DFT results

Calculations on Er(OH)₂Cl (#11) with r²SCAN+rVV10 yield an average electron effective mass of 1.00 m0.